First-principles data

diffusion of the interstitial O in bulk C11b MoSi2 by RPBE (remark: not checked against measurements) → energy barrier for migration 0.82 eV